{"formula": "Sc3Ru2Co", "sg": "Cmmm", "case": "(010) surface, 13.3 Å film", "xc": "GGA-PBEsol", "work function Φ [eV]": 4.25}
{"formula": "monoclinic AlCu₃Pt₄", "sg": "C2/m, #12", "case": "(100) facet, 9.9 Å thick layer", "xc": "GGA-PBEsol", "work function Φ [eV]": 5.13}
{"formula": "rhombohedral SnPd₄Sc₂Mg", "sg": "R3̄m, #166", "case": "(112̄0) facet, 9.1 Å thick layer", "xc": "r²SCAN", "work function Φ [eV]": 3.92}
{"formula": "V9W", "sg": "P21/m", "case": "(010) surface, 8.4 Å film", "xc": "r²SCAN", "work function Φ [eV]": 4.88}